Calculated properties

HSE predicts that a neutral H interstitial in iridium palladium silicide IrPdSi [F$\bar{4}$3m, #216] (48-atom cell) has a density of states within about 0.4 eV of the Fermi level of 0.274 states/eV per atom.
HISS gives Se replacing S in yttrium indium sulfide Y$_3$InS [Cmcm, #63] (1 in 6) a density of states within about 0.4 eV of the Fermi level of 0.581 states/eV per atom.
HSE predicts that a neutral N interstitial in Nb$_2$VCN$_2$ [P3m1, #156] (48-atom cell) has a density of states within about 0.4 eV of the Fermi level of 0.305 states/eV per atom.
GAM predicts that the barium copper gold oxide Ba$_2$CuAuO$_4$ [P4/mmm, #123] has a density of states within about 0.4 eV of the Fermi level of 0.882 states/eV per atom.
OFR2 gives neutral Mg on the Ag site in Mg$_8$YAg$_4$ intermetallic [C2/m, #12] (26-atom cell) a density of states within about 0.4 eV of the Fermi level of 0.495 states/eV per atom.
r²SCAN gives In replacing Ni in ε-FeSi-type NiSi (1 in 16) a density of states within about 0.4 eV of the Fermi level of 0.326 states/eV per atom.
HSE predicts that a neutral Mo vacancy in Hf2MoGa5 [I4/mmm] (32-atom cell) has a density of states within about 0.4 eV of the Fermi level of 0.359 states/eV per atom.
r²SCAN predicts that a neutral missing Rh atom in Y$_2$RhPt$_5$ intermetallic [Pbam, #55] (32-atom cell) has a density of states within about 0.4 eV of the Fermi level of 0.706 states/eV per atom.
GGA-PBEsol gives As replacing P in Nb$_5$B$_2$P [Fmmm, #69] (1 in 4) a density of states within about 0.4 eV of the Fermi level of 0.301 states/eV per atom.
SOGGA predicts that Ni substituting for Pd (site 4 of 4) in YPd9In2 [P4/mmm] (1 in 18) has a density of states within about 0.4 eV of the Fermi level of 0.781 states/eV per atom, a spin polarisation near the Fermi level of -9.67 %, a net spin moment of the cell of 0.846 μB and a largest spin moment on one atom of 0.448 μB.
r²SCAN predicts that Fe substituting for Mn in MnAgIn2Te4 [I-42m] (1 in 4) has a density of states within about 0.4 eV of the Fermi level of 0.315 states/eV per atom, a spin polarisation near the Fermi level of -42.37 %, a net spin moment of the cell of 16.26 μB and a largest spin moment on one atom of 4.421 μB.
r²SCAN predicts that a neutral Al-on-Y antisite (next to 5 Al, 6 Y and 4 Zn) in Y3Zn2Al3 [Cmcm] (48-atom cell) has a density of states within about 0.4 eV of the Fermi level of 0.565 states/eV per atom.
r²SCAN gives a neutral missing Y atom in anti-CdCl2-type Y$_2$C (36-atom cell) a density of states within about 0.4 eV of the Fermi level of 0.672 states/eV per atom.
r²SCAN gives Sr2Ag4BiSb3 [C222] a density of states within about 0.4 eV of the Fermi level of 0.233 states/eV per atom.
BEEF-vdW predicts that the magnesium nickel phosphide Mg$_3$Ni$_4$P$_4$ [C2/m, #12] has a density of states within about 0.4 eV of the Fermi level of 0.448 states/eV per atom.
LDA predicts that a neutral Au vacancy (next to 4 Al, 6 Au, 3 Mg and 1 Sc) in MgScAu4Al2 [R-3m] (32-atom cell) has a density of states within about 0.4 eV of the Fermi level of 0.415 states/eV per atom.
HISS gives BaIrPdIn$_2$ intermetallic [P4/nmm, #129] a density of states within about 0.4 eV of the Fermi level of 0.444 states/eV per atom.
SG4 gives Pd$_2$AgSn intermetallic [P4/mmm, #123] a density of states within about 0.4 eV of the Fermi level of 0.457 states/eV per atom.
optB86b-vdW predicts that a neutral Al-on-Ni antisite in Pt3Ni2CuAl6 [Cmmm] (24-atom cell) has a density of states within about 0.4 eV of the Fermi level of 0.288 states/eV per atom.
r²SCAN+SOC predicts that C replacing N (site 2 of 8) in hafnium zirconium titanium nitride Hf$_2$ZrTi$_5$N$_8$ [R3m, #160] (12.5% C) has a density of states within about 0.4 eV of the Fermi level of 0.361 states/eV per atom.
r²SCAN+rVV10 gives Mo$_2$HfTaC$_2$N$_2$ [C2/m, #12] a density of states within about 0.4 eV of the Fermi level of 0.428 states/eV per atom.
r²SCAN gives Pt$_2$Co$_5$Rh$_3$Ni$_6$ intermetallic [C2, #5] a density of states within about 0.4 eV of the Fermi level of 0.951 states/eV per atom, a spin polarisation near the Fermi level of -66.04 %, a largest spin moment on one atom of 2.137 μB and an energy of mixing from PtCo4Ni3 and PtRh4Ni3 in the Pmm2 structure of -11.93 meV/atom.
r²SCAN gives a neutral missing N atom in Hf$_6$CN$_2$ [P$\bar{3}$1m, #162] (27-atom cell) a density of states within about 0.4 eV of the Fermi level of 0.663 states/eV per atom.
HSE predicts that a neutral H interstitial in Al$_4$NAs$_3$ [C2, #5] (48-atom cell) has a density of states within about 0.4 eV of the Fermi level of 0.124 states/eV per atom.